First-principles data

formula & symmetry & case & functional & remark & result \\
\hline
α-Al$_2$O$_3$(0001) (hydroxylated, bridging OH: 15.3 nm⁻²) & - & band of the rock of CH3 bonded to Si (the highest in wavenumber of 3 such; one mode per cell) at the reacting site after the step O-H* + O-SiMe2(NMe2)* → (O)2SiMe2* + HNMe2 (earlier: SiMe2(NMe2)2 binds at O-H and loses NMe2 as HNMe2), 1.4 nm² cell & DFT-PBEsol & such values missed their lab check in r2SCAN+rVV10; the product may have lower forms & harmonic normal-mode frequency 821 cm^-1 \\
Q³ α-cristobalite SiO$_2$(101) surface (4.9 SiOH nm⁻²) & - & gain peak (mostly the wag of CH2 bonded to C and Mo) in the infrared difference spectrum (after less before, reacting groups only, field normal to the surface, 20 cm-1 line width) of the step O-MoCl4* + AlEt3 → O-MoEtCl3* + AlEt2Cl (earlier: MoCl5 binds at O-H and loses Cl as HCl), 1.6 nm² cell & r2SCAN+rVV10 & such values missed their lab check in r2SCAN+rVV10; the product may have lower forms & harmonic normal-mode frequency 1167 cm^-1 \\
bare (0001)-oriented Ru & - & band of the skeletal bend at C bonded to Co, O and three Ru (one mode per cell) at the reacting site after the step CoCp(CO)2 → Co(C5H5)(CO)* + CO*, 1.0 nm² cell & r2SCAN+rVV10 & such values missed their lab check in r2SCAN+rVV10; the product may have lower forms & harmonic normal-mode frequency 330 cm^-1; ω$_{harm}$ (D in place of H) 327 cm^-1 \\
cubic indium phosphide & F-43m, No. 216 & pair made of a P-on-In antisite defect and Sn incorporated on the In sublattice, charge +1, Cs symmetry, local vibrational mode: the highest of 11 & RPBE at r2SCAN's lattice & - & vibrational wavenumber in the harmonic approximation using a cell with 64 sites and a single k point 402 cm^-1 \\